DFT results

According to optB88-vdW//rev-vdW-DF2, (CH3)2NNH2 on Cp-precovered Ru(0001) (1.9 Cp/nm²) (1.59 nm² surface supercell) (remark: the same calculation in rev-vdW-DF2 missed its lab check on clean surfaces) has an adsorption energy (negative if bound) of -1.31 eV.
According to HSE06 on r2SCAN geometries, a Zn atom (neighbours O at 1.88, 1.98 and 2.01 Å; H at 1.68 Å; nearest metal Zn at 2.88 Å; 1.68 Å from the defect) at an O vacancy with two H 4.1 and 4.2 Å away (charge 0; as two H on metals; the missing O was bonded to 4 In; the metals nearest to the vacant site are In at 2.3 Å, In at 2.6 Å, In at 2.6 Å, In at 2.8 Å and Zn at 3.0 Å) in amorphous In-Zn mixed oxide with a molar In-to-Zn ratio of 1:2 (remark: such values missed their lab check; a learned potential made the glass) has a quadrupole coupling C_Q of ⁶⁷Zn of 14.8 MHz and a field-gradient asymmetry η of 0.68.
At the ωB97X-D3(BJ) level, the gas-phase protolysis MoOCl3 + HN(CH3)2 → MoO(N(CH3)2)Cl2 + HCl shows a Mo-Cl distance (reacting bond in the first reactant) of 2.24 Å, a Mo-Cl Mayer bond order (reacting bond in the first reactant) of 1.09, a Hirshfeld charge on the Mo in the first reactant of 0.76 e, a H-N distance (reacting bond in the second reactant) of 1.01 Å and a H-N Mayer bond order (reacting bond in the second reactant) of 0.98.
At the PBEsol ΔSCF on r2SCAN+rVV10 geometries level, a C atom (in C8H20HfN2; bonded to 2 H, N and C; C-N 1.45 Å, C-C 1.53 Å) of the adsorbed product of the step O-Hf(NEt2)3* + H → O-Hf(NEt2)2* + HNEt2 (earlier: Hf(NEt2)4 binds at O-H and loses NEt2 as HNEt2) on OH-terminated α-cristobalite SiO2(101) bearing 4.9 single Si–OH groups per square nanometer (0.61 nm⁻² coverage) (remark: its lab check passed, but had no case like this; the product may have lower forms) shows a core-level C 1s binding energy (from the vacuum level of the adsorbate-free surface, calibrated to one measured line) of 291.03 eV.
At the HSE06 ΔSCF level, an Al atom (bonded to 1 F at 1.71 Å and 4 O at 1.82 to 2.05 Å; bonded to the added F; 2.2 Å into the amorphous Al2O3 from the interface) at an As dangling bond (backed by one As, one Ga and one In) with added F (charge -1; spin moment 1 μB; 0.2 Å into the In0.5Ga0.5As from the interface) in a stack of As-terminated In0.5Ga0.5As(001) capped with Al2O3 (remark: atoms' shifts narrowly missed their lab check; one small model of the interface; the alloy is an ordered stand-in; the mean of any spin-split line; the passivant doesn't stay bonded at the defect; the defect has rebonded away from its first site; the frozen core made Al's shifts 12% off in test molecules) shows a core-level Al 2p binding-energy shift (relative to the mean line inside the amorphous Al2O3 without the defect) of -0.87 eV.
According to r2SCAN+rVV10 on rescaled rev-vdW-DF2 geometries, Zr substituting for one Cu atom at a depth of 1.2 Å in Cu(110) (remark: the same calculation in rev-vdW-DF2 missed its lab check on pure metals) has a substitution energy (Zr taken from solid Zr, Cu returned to solid Cu) of 0.22 eV and a segregation energy (from the like site 3.7 Å deep, negative if this site is favored) of -0.44 eV.
According to r2SCAN on HSE06 geometries, the Cl-Mg pair (Cl_O–Mg_Al) in alpha-aluminum oxide (charge +1, spin 1/2, about C1 symmetry, nucleus: Al with 5 O at 1.77 to 2.02 Å and 1 Cl at 2.26 Å, 2.02 Å from the atom with the most spin) (remark: this charge is never the stable one; the isotropic part lacks core polarization) has an isotropic ²⁷Al hyperfine coupling a of -9.39 MHz and an axial ²⁷Al hyperfine coupling b (A∥ = a + 2b) of 0.62 MHz.
According to RPBE//r2SCAN+rVV10, the etch step (*Ge)2(*GeH)Si(OH) + HF(g) + HF(g) → (*Ge)(*GeH)SiF(OH) + *GeH + HF(g) (HF breaking the Si-Ge back bond, with a second HF as the proton's relay) on OH/H-terminated Si0.5Ge0.5(100) (OH on Si and H on Ge in each dimer, alternating sides of the row) (Si site with initial bond lengths Si-O 1.66 Å and Si-Ge 2.39, 2.39, 2.46 Å, breaking the 2.39 Å bond, 1.22 nm² cell) (remark: not checked against measurements; one random arrangement of the alloy) has a co-adsorption energy of both molecules before reaction (negative if bound) of -0.66 eV, a reaction energy (from the separated reactants to the separated products) of -0.14 eV, a reaction energy (from the separated reactants to the separated products, at the best site found) of -0.36 eV and a reaction energy (from the separated reactants to the adsorbed products, before desorption) of -0.15 eV.
According to DFT-HSE06, a Ba atom occupying an Al lattice site in ordered Ga0.25Al0.75P (space group P-43m, No. 215) (ordered alloy, chemical potentials referenced to the elemental phases) (remark: a lower state may be missing; not checked against measurements) has a formation energy with Fermi level in mid gap of 2.87 eV, a most stable charge with Fermi level in mid gap of -1 e, a formation energy with Fermi level at valence band top (charge +2) of 2.19 eV, a formation energy with Fermi level at valence band top (charge +1) of 2.46 eV, a formation energy with Fermi level at valence band top (charge 0) of 2.98 eV and a formation energy with Fermi level at valence band top (charge -1) of 4.03 eV.
At the B2GP-PLYP-D3(BJ)//ωB97X-D3(BJ) level, the gas-phase dissociative ionization e⁻ + Cu(thd)2 → Cu(thd)⁺ + thd + 2 e⁻ (thd: 2,2,6,6-tetramethyl-3,5-heptanedionato) (remark: not checked against measurements) shows a thermochemical threshold energy at 0 K of 11.02 eV.
According to DFT-HSE06, the Bi-Se pair (Bi_Si–Se_Si) in Si (silicon) (lowest-energy structure taken separately for each charge) has a change in formation energy at a hydrostatic volume change of -1.5% (charge +1, Fermi level at the valence band top) of 167 meV, a change in formation energy at a hydrostatic volume change of +1.5% (charge +1, Fermi level at the valence band top) of -166 meV, a change in formation energy at -2% biaxial strain in the (001) plane in the most favourable orientation (charge +1, Fermi level at the valence band top) of 347 meV, a change in formation energy at +2% biaxial strain in the (001) plane in the most favourable orientation (charge +1, Fermi level at the valence band top) of -135 meV, a change in formation energy at -1% strain under uniaxial stress along [110] in the most favourable orientation (charge +1, Fermi level at the valence band top) of 102 meV and a change in formation energy at +1% strain under uniaxial stress along [110] in the most favourable orientation (charge +1, Fermi level at the valence band top) of -64 meV.
According to r2SCAN+rVV10//rev-vdW-DF2, the elementary step *CH3CH2CH2CH2 → *CH3CH2CH2CH + *H over Sc/Si-terminated ScSi(010) (lattice parameters ordered c < a < b) (remark: the same calculation in rev-vdW-DF2 missed its lab check) has an activation barrier from the adsorbed reactant of 1.81 eV.